Calculated properties

compound & space group & theory & remark & result \\
\hline
ZnSiN2 & R3m & GGA-PBEsol & - & second-order elastic constant C13 95.64 GPa; second-order elastic constant C33 369.6 GPa; second-order elastic constant C44 77.25 GPa; Voigt-Reuss-Hill Poisson ratio ν_VRH 0.285; isotropic aggregate VP 8.015 km/s; transverse sound velocity vt of the polycrystalline aggregate 4.398 km/s \\
Mg2CdZn3Te6 & P3m1, no. 156 & GGA-PBEsol & - & second-order elastic constant C13 27.80 GPa; second-order elastic constant C33 78.35 GPa; second-order elastic constant C44 12.95 GPa; Voigt-Reuss-Hill Poisson ratio ν_VRH 0.331; isotropic aggregate VP 3.572 km/s; transverse sound velocity vt of the polycrystalline aggregate 1.794 km/s \\
AuAlSe2 & P42/m, no. 84 & vdW-DF2 & - & second-order elastic constant C13 7.57 GPa; second-order elastic constant C33 48.41 GPa; second-order elastic constant C44 5.38 GPa; Voigt-Reuss-Hill Poisson ratio ν_VRH 0.264; isotropic aggregate VP 1.960 km/s; transverse sound velocity vt of the polycrystalline aggregate 1.109 km/s \\
Zr2TiCu & P4/mmm, no. 123 & GGA-PBEsol & - & second-order elastic constant C13 102.2 GPa; second-order elastic constant C33 153.6 GPa; second-order elastic constant C44 67.83 GPa; intraband plasma frequency ωp (isotropic average) 3.723 eV; basal-plane Drude plasma energy ħω_p 4.066 eV; intraband plasma energy for polarisation parallel to the c axis 2.919 eV \\
Mg3CdSTe3 & R3m, no. 160 & HSE & - & second-order elastic constant C13 27.26 GPa; second-order elastic constant C33 65.63 GPa; second-order elastic constant C44 13.14 GPa; Voigt-Reuss-Hill Poisson ratio ν_VRH 0.339; isotropic aggregate VP 3.923 km/s; transverse sound velocity vt of the polycrystalline aggregate 1.938 km/s \\
Ca2MgO3 & P-3m1, no. 164 & N12 & - & second-order elastic constant C13 67.02 GPa; second-order elastic constant C33 261.2 GPa; second-order elastic constant C44 84.09 GPa; Voigt-Reuss-Hill Poisson ratio ν_VRH 0.244; isotropic aggregate VP 8.126 km/s; transverse sound velocity vt of the polycrystalline aggregate 4.730 km/s \\
ScAu2Sb & P4/mmm, no. 123 & GGA-PBEsol & - & second-order elastic constant C13 101.0 GPa; second-order elastic constant C33 134.5 GPa; second-order elastic constant C44 32.01 GPa; intraband plasma frequency ωp (isotropic average) 5.450 eV; basal-plane Drude plasma energy ħω_p 5.143 eV; intraband plasma energy for polarisation parallel to the c axis 6.015 eV \\
InAl5As3P3 & P3m1, no. 156 & GGA-PBEsol & - & second-order elastic constant C13 40.88 GPa; second-order elastic constant C33 147.2 GPa; second-order elastic constant C44 34.08 GPa; Voigt-Reuss-Hill Poisson ratio ν_VRH 0.278; Vickers hardness HV from an empirical formula 5.946 GPa; isotropic aggregate VP 6.046 km/s \\
Cd3Mg2SeTe4 & R3m, no. 160 & GGA-PBEsol & - & second-order elastic constant C13 28.14 GPa; second-order elastic constant C33 64.93 GPa; second-order elastic constant C44 11.00 GPa; Voigt-Reuss-Hill Poisson ratio ν_VRH 0.355; isotropic aggregate VP 3.414 km/s; transverse sound velocity vt of the polycrystalline aggregate 1.620 km/s \\
In2Ga5P7 & R3m & GGA-PBEsol & - & second-order elastic constant C13 40.02 GPa; second-order elastic constant C33 161.3 GPa; second-order elastic constant C44 38.58 GPa; Voigt-Reuss-Hill Poisson ratio ν_VRH 0.260; Vickers hardness HV from an empirical formula 6.704 GPa; isotropic aggregate VP 5.599 km/s \\
Mg2Zn2SeTe3 & P-4m2, no. 115 & GGA-PBEsol & - & second-order elastic constant C13 37.94 GPa; second-order elastic constant C33 62.97 GPa; second-order elastic constant C44 18.83 GPa; Voigt-Reuss-Hill Poisson ratio ν_VRH 0.341; isotropic aggregate VP 3.807 km/s; transverse sound velocity vt of the polycrystalline aggregate 1.869 km/s \\
HfZrAuAg & P4mm, no. 99 & GGA-PBEsol & - & second-order elastic constant C13 112.7 GPa; second-order elastic constant C33 191.4 GPa; second-order elastic constant C44 85.26 GPa; intraband plasma frequency ωp (isotropic average) 4.372 eV; basal-plane Drude plasma energy ħω_p 4.491 eV; intraband plasma energy for polarisation parallel to the c axis 4.124 eV \\
V2GaC & R3m, no. 160 & GGA-PBEsol & - & second-order elastic constant C13 116.2 GPa; second-order elastic constant C33 343.0 GPa; second-order elastic constant C44 147.1 GPa; intraband plasma frequency ωp (isotropic average) 3.985 eV; basal-plane Drude plasma energy ħω_p 4.655 eV; intraband plasma energy for polarisation parallel to the c axis 2.070 eV \\
ordered BaZn0.5Cd0.5 & P4/mmm, no. 123 & HSE & - & second-order elastic constant C13 13.42 GPa; second-order elastic constant C33 32.46 GPa; second-order elastic constant C44 16.77 GPa; Voigt-Reuss-Hill Poisson ratio ν_VRH 0.222; isotropic aggregate VP 2.742 km/s; transverse sound velocity vt of the polycrystalline aggregate 1.639 km/s \\
AgFeSb & P4/nmm, no. 129 & GGA-PBEsol & - & second-order elastic constant C13 65.66 GPa; second-order elastic constant C33 176.1 GPa; second-order elastic constant C44 15.83 GPa; largest atomic spin magnetic moment 2.426 μB; Voigt-Reuss-Hill Poisson ratio ν_VRH 0.369; isotropic aggregate VP 3.927 km/s \\
ordered Zn0.25Cd0.75Te & P3m1, no. 156 & LDA & - & second-order elastic constant C13 33.95 GPa; second-order elastic constant C33 83.70 GPa; second-order elastic constant C44 12.08 GPa; Voigt-Reuss-Hill Poisson ratio ν_VRH 0.361; isotropic aggregate VP 3.389 km/s; transverse sound velocity vt of the polycrystalline aggregate 1.578 km/s \\
Ta3In & P4/mmm & GGA-PBEsol & - & second-order elastic constant C13 126.6 GPa; second-order elastic constant C33 216.5 GPa; second-order elastic constant C44 103.5 GPa; intraband plasma frequency ωp (isotropic average) 3.763 eV; intraband plasma energy for polarisation parallel to the c axis 3.010 eV; direction-averaged ρλ 17.17 10⁻¹⁶ Ω m² \\
K3RbZnAs2 & R3m, no. 160 & GGA-PBEsol & - & second-order elastic constant C13 6.53 GPa; second-order elastic constant C33 39.88 GPa; second-order elastic constant C44 4.58 GPa; Voigt-Reuss-Hill Poisson ratio ν_VRH 0.288; isotropic aggregate VP 3.111 km/s; transverse sound velocity vt of the polycrystalline aggregate 1.697 km/s \\
HfTaNb & P3m1, no. 156 & GGA-PBEsol & - & second-order elastic constant C13 109.4 GPa; second-order elastic constant C33 248.2 GPa; second-order elastic constant C44 53.52 GPa; intraband plasma frequency ωp (isotropic average) 5.067 eV; basal-plane Drude plasma energy ħω_p 4.539 eV; intraband plasma energy for polarisation parallel to the c axis 5.984 eV \\
BeZn2STe2 & P63mc & GGA-PBEsol & - & second-order elastic constant C13 32.97 GPa; second-order elastic constant C33 131.7 GPa; second-order elastic constant C44 23.55 GPa; Voigt-Reuss-Hill Poisson ratio ν_VRH 0.287; isotropic aggregate VP 4.405 km/s; transverse sound velocity vt of the polycrystalline aggregate 2.408 km/s \\
ScZrAuZn & P4mm & GGA-PBEsol & - & second-order elastic constant C13 108.3 GPa; second-order elastic constant C33 125.5 GPa; second-order elastic constant C44 55.39 GPa; intraband plasma frequency ωp (isotropic average) 3.306 eV; basal-plane Drude plasma energy ħω_p 3.528 eV; intraband plasma energy for polarisation parallel to the c axis 2.811 eV \\
Au2AgAl & R-3m, no. 166 & GGA-PBEsol & - & second-order elastic constant C13 119.1 GPa; second-order elastic constant C33 225.5 GPa; second-order elastic constant C44 41.30 GPa; intraband plasma frequency ωp (isotropic average) 6.220 eV; basal-plane Drude plasma energy ħω_p 6.128 eV; intraband plasma energy for polarisation parallel to the c axis 6.399 eV \\
Fe6InSi & P4/mmm & r²SCAN & doubtful: it relaxed to a cell whose proportions differ from the given one's by over 8% & second-order elastic constant C13 141.2 GPa; second-order elastic constant C33 165.3 GPa; second-order elastic constant C44 111.4 GPa; largest atomic spin magnetic moment 2.746 μB; Voigt-Reuss-Hill Poisson ratio ν_VRH 0.351; isotropic aggregate VP 5.361 km/s \\
CsNaLi2Te2 & P4mm, no. 99 & GGA-PBEsol & - & second-order elastic constant C13 11.14 GPa; second-order elastic constant C33 22.85 GPa; second-order elastic constant C44 2.75 GPa; Voigt-Reuss-Hill Poisson ratio ν_VRH 0.320; isotropic aggregate VP 2.616 km/s; transverse sound velocity vt of the polycrystalline aggregate 1.345 km/s \\